Calculated properties

compound; space group; functional; remark; mixing enthalpy with respect to P-4m2 GaAlP2 and P-4m2 GaAlN2 [meV atom⁻¹]
Ga4Al4P3N5; I-42m; PW91; doubtful: it includes the strain energy of another functional's geometry; 207.9